Al₃GaSiO₈ [Cm, no. 8] by r2SCAN+D3(BJ)-ATM (remark: doubtful: it includes the strain energy of another functional's geometry) → energy of mixing ΔE_mix (reference states: Al₄SiO₈ and Ga₄SiO₈, both in space group C2/m) 9.688 meV per atom